formula	space group	system	measured	functional	remark	result
Cu3Ni6Ru5Co	P31m	-	-	PBEsol+DMFT	-	maximum long-time d-shell magnetic moment in the paramagnetic phase 0.407 Bohr magnetons; largest equal-time local magnetic moment of any d shell 1.558 Bohr magnetons; mass enhancement factor 1.592
In6PAs3Sb2	P-4m2	P_i^{×} defect, 24-atom cell	-	r2SCAN meta-GGA	-	largest displacement magnitude among host-lattice atoms 1.137 Å
Cu2Pd6Fe	Fmmm	-	-	OFR2	-	average DOS within approximately ±0.4 eV of the Fermi level 0.755 states/eV per atom; spin polarisation near the Fermi level -24.20 %; largest local spin magnetic moment μ_spin 3.315 Bohr magnetons
Ga3Co4Cr	P4/mmm	Sn_Ga defect (14-fold site), 16.7% Sn	-	GGA-PBEsol	-	average DOS within approximately ±0.4 eV of the Fermi level 0.699 states/eV per atom; net magnetic moment of the simulation cell (spin only) 7.767 Bohr magnetons; largest local spin magnetic moment μ_spin 1.525 Bohr magnetons
In2Ga4Te3S3	Cm	sheet, 1 layer	-	HSE06+D3(BJ)	-	calculated band gap 2.18 eV
CuCo2NbTi	Pmc21	-	-	HSE06 hybrid DFT	-	mean atomic volume 13.4 A^3/atom
GaIrTiMg	F-43m	-	-	r2SCAN meta-GGA	-	lattice parameter a 6.202 Å; density 9.301 g/cc; ⟨dNN⟩ 2.686 Å; min. internuclear distance 2.686 Å
Ca2Mg6Y	P6/mmm	-	-	GGA-PBEsol	-	C44 11.30 GPa; Hill-averaged Poisson ratio 0.266; aggregate compressional wave velocity VP 5.051 km s⁻¹; transverse acoustic velocity vT in polycrystalline form 2.850 km s⁻¹; θD from elastic constants 314.1 K
CoMgNa2F6	R3	-	-	GGA-PBEsol	-	calculated band gap 0.47 eV
Ag4Hg2Ge2PS7	Cm	far pair	-	r2SCAN+D3(BJ)	-	calculated widest band gap in the vicinity of the Fermi level 0.255 eV; calculated ε(lowest unoccupied) − ε(highest occupied) 0.000 eV
LaPt2Ag3	P6/mmm	Sr substituting for La, 1 in 6	-	MACE-MPA-0 (machine-learned potential)	-	substitution energy 0.74 eV
MnTaTi4(010)	C2/m	6.6 Å film	-	GGA-PBEsol	-	E_surf 2.25 J/m^2
CdMg5S6(010)	C2/m	16.6 Å film	-	r2SCAN+rVV10+SOC	doubtful: it includes the strain energy of another functional's geometry	E_surf 1.16 J/m^2
PtZr2Si2(100)	Immm	5.7 Å film	-	HSE06 hybrid DFT	-	average DOS within approximately ±0.2 eV of the Fermi level 0.507 states/eV per atom
Zn2Ca3As4(010)	C2/m	6.2 Å film	-	GGA-PBEsol	-	work function Φ 3.56 eV
SrCuSF	P4/nmm	(100) surface, 9.7 Å film	-	HISS	-	electron affinity χ 1.74 eV
GaInSe3	Cc	-	-	r2SCAN+D4	-	calculated widest band gap in the vicinity of the Fermi level 1.316 eV; calculated ε(lowest unoccupied) − ε(highest occupied) 1.316 eV
Zn2HgMg2Te5(100)	Imm2	4.4 Å film	-	PET-MAD-S 1.6 (machine-learned potential)	-	E_surf 0.27 J/m^2
AlN	F-43m	-	AlN (P63mc): shear modulus 130.8 GPa, Young's modulus 310 GPa (ceramic, 99.8% purity), Poisson's ratio 0.237 (ceramic, sintered, 4-6 um grains, 1-2% voids)	HSE06 hybrid DFT	-	Voigt–Reuss–Hill shear modulus 130.1 GPa; Young's modulus (Voigt–Reuss–Hill average) 324.0 GPa; C11 307.1 GPa; C12 164.5 GPa; C44 194.4 GPa; Hill-averaged Poisson ratio 0.245
InScSe2	R3m	P_Se defect (site 2 of 2), 1 in 14	-	PET-MAD-S 1.6 (machine-learned potential)	-	substitution energy 1.35 eV
YMg5Ca2	I4/mmm	V_Ca^{×} defect, 32-atom cell	-	r2SCAN meta-GGA	-	mean outward NN displacement Δr around the defect -0.152 Å; largest displacement magnitude among host-lattice atoms 0.454 Å
Al7GaN8	Amm2	V_Al^{×} defect (site 3 of 5), 48-atom cell	-	r2SCAN meta-GGA	-	largest local spin magnetic moment μ_spin 0.419 Bohr magnetons
RaF2	Fm-3m	(311) surface, 9.5 Å film	-	GGA-PBEsol	-	E_surf 0.67 J/m^2
Hf2S3Te	Pm	two-dimensional crystal, 1 layer	-	HLE17	doubtful	ionization potential 6.41 eV